Simulation summary

* beta-Si3N4, silicon–magnesium defect pair (Si(N)–Mg(Si)), on the N site with 3 Si neighbours at a mean 1.73 Å, net spin 1 μB at charge 0 and 0 μB at charge -1, in a metastable form at charge -1: DD-r²SCAN acceptor level (0/1-) above Ev 4.54 eV, acceptor level (0/1-) below Ec 2.41 eV